{"compound": "Ga2Al2PSb2As", "space_group": "C2", "method": "MS1", "volume [Å³ per atom]": 25}
{"compound": "Ga6AlAsSb6", "space_group": "Imm2", "system": "[100] axis strained uniaxially by +1%", "method": "HISS+SOC", "calculated VBM–CBM gap [eV]": 1.1}
{"compound": "In6Si5", "space_group": "R-3c", "method": "r2SCAN meta-GGA", "remark": "without LO-TO splitting", "highest phonon wavenumber at q = 0 (without LO–TO splitting) [1/cm]": 416}
{"compound": "wurtzite aluminum nitride", "system": "-2.25% biaxial (11-20) strain at constant perpendicular cell length", "method": "TASK", "calculated lowest direct bandgap [eV]": 6.209, "experiment": "unstrained AlN (wurtzite, P63mc): band gap = 6.2 eV (298 K)"}
{"compound": "ScCuOSe", "space_group": "P4/nmm", "method": "DFT (PBEsol)", "remark": "doubtful", "hole eff. mass (directional harmonic avg.) [m_e]": 0.507}
{"compound": "YNbO4 (yttrium niobate)", "space_group": "Cmmm", "method": "HSE06 hybrid DFT", "ρ [g/cm^3]": 5.188, "mean nearest-neighbour distance [angstrom]": 2.012, "unit-cell parameter a [angstrom]": 6.879, "cell length b [angstrom]": 7.111, "lattice parameter c [angstrom]": 3.217, "average of the 6 shortest interatomic distances from the Y site [angstrom]": 2.238, "experiment": "YNbO4 (β-fergusonite, C2/c): density = 5.57 g/cm³ (calculated from cell)"}
{"compound": "RuNiCuAl2", "space_group": "I4mm", "method": "r2SCAN meta-GGA", "average DOS within approximately ±0.2 eV of the Fermi level [states/eV per atom]": 0.419, "direction-averaged Drude plasma frequency [eV]": 5.132, "in-plane Drude plasma frequency [eV]": 5.255, "Drude ħω_p (c-axis component) [eV]": 4.875, "direction-averaged ρλ [10⁻¹⁶ Ω m²]": 10.74, "basal-plane resistivity scaling figure of merit (ρ_0λ) [10⁻¹⁶ Ω m²]": 9.549}
{"compound": "NiCuAg3", "space_group": "Cm", "system": "under 8 GPa", "method": "AM05", "average DOS within approximately ±0.2 eV of the Fermi level [states/eV per atom]": 0.420}